Simulation summary

Task: estimate the optB88-vdW result for SrPbSn2O6 in I-42m, no. 121.
Answer: harmonic mean of the directional hole effective masses 1.536 m_e and highest Γ-point phonon frequency of the simulation cell 684.6 1/cm